Compound  Functional  Remark  Result
the gas-phase protolysis WH(O)F3 + H2 → WH2(O)F2 + HF  transition-state theory with Eckart tunneling on PW6B95-D3(BJ)//ωB97X-D3(BJ) (ωB97X-V for some structures)  the same calculation in ωB97M-V missed its lab check on rates  log10 rate constant (cm3 molecule-1 s-1, 100 °C, high-P limit) -33.5; log10 rate constant (cm3 molecule-1 s-1, 200 °C, high-P limit) -29.0; log10 rate constant (cm3 molecule-1 s-1, 300 °C, high-P limit) -26.0; log10 rate constant (cm3 molecule-1 s-1, 400 °C, high-P limit) -23.9
gas-phase ligand-exchange reaction Mo(CH2CHCH2)4 + Al(CH3)3 → Mo(CH2CHCH2)3(CH3) + Al(CH2CHCH2)(CH3)2  transition-state theory with Eckart tunneling on ωB97M-V//ωB97X-D3(BJ)  not checked against measurements; part of the path wasn't followed, so the barrier may be higher  log10 rate constant (cm3 molecule-1 s-1, 100 °C, high-P limit) -27.3; log10 rate constant (cm3 molecule-1 s-1, 200 °C, high-P limit) -24.6; log10 rate constant (cm3 molecule-1 s-1, 300 °C, high-P limit) -22.7; log10 rate constant (cm3 molecule-1 s-1, 400 °C, high-P limit) -21.4
the gas-phase ligand exchange SiHCl(CH3)2 + AlH3 → SiH2ClCH3 + AlH2(CH3)  transition-state theory with Eckart tunneling on PBE0-D3(BJ)//ωB97X-D3(BJ)  not checked against measurements  log10 rate constant (cm3 molecule-1 s-1, 100 °C, high-P limit) -23.7; log10 rate constant (cm3 molecule-1 s-1, 200 °C, high-P limit) -21.7; log10 rate constant (cm3 molecule-1 s-1, 300 °C, high-P limit) -20.4; log10 rate constant (cm3 molecule-1 s-1, 400 °C, high-P limit) -19.4
the gas-phase oxidative addition IrCl3 + Si2H6 → Ir(SiH3)2Cl3  transition-state theory with Eckart tunneling on CCSD(T)//ωB97X-D3(BJ)  the same calculation in ωB97M-V missed its lab check on rates; in ωB97M-V at 300 °C it's limited by collisions, so only an upper bound; needs a change of spin, so may be far slower; overstated, as the saddle lies below the reactants; may be far slower at low pressure; strong spin-orbit coupling is left out; its basis overbinds saddles with such heavy atoms, so the barrier is probably too low  decadic logarithm of the infinite-pressure rate coefficient in cm³ s⁻¹ molecule⁻¹ for the triplet route at 100 °C -9.5; decadic logarithm of the infinite-pressure rate coefficient in cm³ s⁻¹ molecule⁻¹ for the triplet route at 200 °C -9.5; decadic logarithm of the infinite-pressure rate coefficient in cm³ s⁻¹ molecule⁻¹ for the triplet route at 300 °C -9.4; decadic logarithm of the infinite-pressure rate coefficient in cm³ s⁻¹ molecule⁻¹ for the triplet route at 400 °C -9.4